- low-cristobalite SiO₂(101) (single-silanol coverage: 4.9 nm⁻²), band of the skeletal bend at CH bonded to two C and Hf (the lower in wavenumber of 2 such; 2 modes per cell) at the reacting site after the step O-H* + HfCp(NMe2)3 → O-Hf(C5H5)(NMe2)2* + HNMe2, cell area 1.6 nm²: DFT-PBEsol (remark: not checked against measurements; the product may have lower forms; rough, from few k-points) infrared intensity (per cell, summed over both in-plane directions) 0.8 km/mol
- clean Ge(100)-p(2×2) surface with asymmetric dimers, surface Ge atom (bonded to 3 Ge, and to Mo of the adsorbate; 0.5 Å below the adsorbate-free surface's top heavy atom) beside intact adsorbed MoO2Cl2, surface concentration Γ = 0.78 nm⁻²: r²SCAN+rVV10 shortest bond length Ge-Ge 2.44 Å, longest bond length Ge-Ge 2.48 Å, bond length Ge-Mo (to the adsorbate) 2.75 Å
- interstitial F in amorphous In-Zn-O with an In/Zn atomic ratio of 1/5, site occupied as fluoride at defect charge -1, F bound 1.94 Å from Zn and 2.31 Å from In, electron chemical potential at the CBM, ½F₂ reference state: HISS (remark: a learned potential made the glass; not checked against measurements; one site in one model) formation energy (charge -1) -4.12 eV
- clean Ru(0001) surface, reaction CoCp(CO)2 → C7H4CoO2* + H* (by C-H scission; CoCp(CO)2 = dicarbonyl(cyclopentadienyl)cobalt) at a full inhibitor layer of butanethiol (bound by BuSH → C4H9S* + ½ H2; 5.7 per nm²), less one molecule per cell,, 1.57 nm² supercell: r²SCAN+rVV10 Bader charge of the reacting Ru atom at the transition state 0.11 e, Bader charge of the reacting C atom at the transition state -0.20 e, Bader charge of the reacting H atom at the transition state -0.01 e
- HfO₂:Sc (6.25 cat%) in the monoclinic P21/c phase with compensating V_O on 1.56% of sites, epitaxially strained to the (111) plane of the polar phase at +2% biaxial strain, in its own lowest-energy orientation, single Hf₃₀Sc₂O₆₃ SQS: r²SCAN+rVV10 (remark: not checked against measurements) calculated band gap (counting any defect levels) 4.07 eV
- the first transition state in the aqueous cleavage of the Si-O bond of Si(OH)3-OHf(OH)3 (a cluster model of a silicate of Hf) by water, 3 further explicit waters, in pure water, associative path; at this point: Si-O forms and H transfer: B3LYP-D4/C-PCM Si-O distance (bond to the leaving group) 1.703 Å, magnitude of the imaginary frequency 405 cm-1, Si-O distance (forming bond) 1.905 Å, angle between the forming bond and the bond to the leaving group 85 degrees
- the reaction SiH2OCH(CH2N(CH3)2)(CH3)* → dmap* + SiH2* on Si-terminated NiSi2(111), dmap: 1-dimethylamino-2-propoxide: optB88-vdW//rev-vdW-DF2 (remark: not checked against measurements) reaction energy (each species adsorbed separately) 0.05 eV
- perovskite SrTiO3 with 1 Zn for Ti and 1 O vacancy in 8 formula units, lowest arrangement found, stress-free, space group P1, pseudocubic axes a ≤ b ≤ c: r²SCAN+rVV10 (remark: not checked against measurements; the cell is polar, so this may be a frozen ferroelectric's response; its symmetry isn't settled; omits the quantum motion that keeps real SrTiO3 non-polar; includes local shifts around the defects) ionic polarization from formal charges 4.8 μC/cm²